First-principles data

formula, case, theory, remark, result
amorphous HfO2 film surface with an areal OH density of 6.7/nm², "reaction O-H* + HfCl4 → O-HfCl3* + HCl at a full inhibitor layer of 1,2,4-triazole (bound by triazole + OH* → C2H2N3* + H2O; 4.2 per nm²), 1.19 nm² supercell", optB88-vdW//r²SCAN+rVV10, not checked against measurements; one patch of a glass that a learned potential made, reaction energy from the separated reactants to the separated products 0.91 eV
clean (100)-oriented TiN surface, "reaction [C4H4N]* + MoO2Cl2 → Cl* + [C4H4N]MoO2Cl* at a full inhibitor layer of pyrrole (bound by pyrrole → C4H4N* + ½ H2; 3.9 per nm²), less one molecule per cell,, 1.78 nm² supercell", r²SCAN+rVV10, not checked against measurements; in the adsorbed product the ligand only bridges to the surface, ΔE_rxn (separated reactants → adsorbed products) -3.80 eV
amorphous SiO2 with 4.1 OH per nm², "reaction O-[C3H9Si]* + Ni(dmap)2 → O-Ni(dmap)* + [C3H9Si]dmap (Ni(dmap)2 = bis(1-dimethylamino-2-propoxo)nickel) at a full inhibitor layer of (dimethylamino)trimethylsilane (bound by SiMe3(NMe2) + H* → SiC3H9* + C2H7N; 2.8 per nm²), less one molecule per cell,, 1.45 nm² cell", optB88-vdW//r²SCAN+rVV10, not checked against measurements; its electronic state is in doubt; one patch of a glass that a learned potential made; the slab has a lower form, ΔE_rxn (separated reactants → adsorbed products) 1.23 eV
clean Ru(0001) surface, "reaction HfCl4 → HfCl3* + Cl* at a full inhibitor layer of (dimethylamino)dimethyl(3,3,3-trifluoropropyl)silane (bound by SiMe2(C2H4CF3)(NMe2) → SiC7H15NF3* + ½ H2; 1.9 per nm²), less one molecule per cell,, 1.57 nm² supercell", rev-vdW-DF2//r²SCAN+rVV10, "not checked against measurements; the inhibitors move aside, over an unknown barrier", ΔE_rxn (separated reactants → adsorbed products) -2.64 eV
clean Cu(111) surface, "reaction C2H5S2* → C2H4S + SH* at a full inhibitor layer of 1,2-ethanedithiol (bound by ethanedithiol → C2H5S2* + ½ H2; 6.1 per nm²), 1.48 nm² supercell", RPBE//r²SCAN+rVV10, r2SCAN+rVV10 missed its lab check on layers' densities and losses, "reaction energy excluding product desorption 0.95 eV; ΔE_rxn to the separated products 0.23 eV; byproduct desorption energy, E_des -0.72 eV"
(0001) surface of β-Si3N4 with 6.0 OH and 6.0 NH groups per square nanometre, "reaction O-H* + Ru(C6H6)(chd) → O-Ru(chd)(C6H6·H)* (Ru(C6H6)(chd) = (benzene)(1,3-cyclohexadiene)ruthenium), 1.50 nm² supercell", ωB97M-V//r²SCAN+rVV10, not checked against measurements; the slab has a lower form, ΔE_rxn (separated reactants → adsorbed products) 0.27 eV
clean W(110) surface, "reaction [C4H9S]* + MoO2Cl2 → Cl* + [C4H9S]MoO2Cl at a full inhibitor layer of butanethiol (bound by BuSH → C4H9S* + ½ H2; 6.1 per nm²), less one molecule per cell,, 1.48 nm² supercell", r²SCAN+rVV10, not checked against measurements; the reference layer relaxed to a lower form, reaction energy from the separated reactants to the separated products 0.96 eV
"Mo native oxide, modeled as a-MoO3 with 4.1 OH/nm²", "reaction O-H* + Ru(tmm)(CO)3 → O-Ru(CO)3(tmm·H)* (Ru(tmm)(CO)3 = tricarbonyl(trimethylenemethane)ruthenium) at a full inhibitor layer of bis(dimethylamino)dimethylsilane (bound by SiMe2(NMe2)2 + H* → SiC4H12N* + C2H7N; 2.0 per nm²), 1.46 nm² supercell", optB88-vdW//r²SCAN+rVV10, not checked against measurements; one patch of a glass that a learned potential made, ΔE_rxn (separated reactants → adsorbed products) -0.30 eV